DFT results

Q: What does r²SCAN+rVV10 with HSE06 band edges give for F-43m BP(110) on Fm-3m NaF(100), fit 2?
A: The VBO (BP relative to NaF) is 2.45 eV and the CBO (BP relative to NaF) is -4.44 eV.

Task: estimate the r²SCAN+rVV10 with HSE06 band edges result for a ZnS(110) [F$\bar{4}$3m]/LaAsTe(001) [Pnma] junction, coincidence cell 2.
Answer: VBO (ZnS relative to LaAsTe) -1.89 eV and CBO (ZnS relative to LaAsTe) 1.06 eV

Q: What does r²SCAN+rVV10 with HSE06 band edges give for a ZrSiO$_{4}$(110) [I4$_{1}$/amd]/BaSnO$_{3}$(100) [Pm$\bar{3}$m] junction?
A: The VBO (ZrSiO$_{4}$ relative to BaSnO$_{3}$) is -0.948 eV and the CBO (ZrSiO$_{4}$ relative to BaSnO$_{3}$) is 2.96 eV.

Q: What does r²SCAN+rVV10 with HSE06 band edges give for C2/c Li3TaO4(001) on R3m GeTe(11-20)?
A: The VBO (Li$_{3}$TaO$_{4}$ relative to GeTe) is -3.95 eV and the CBO (Li$_{3}$TaO$_{4}$ relative to GeTe) is 1.50 eV.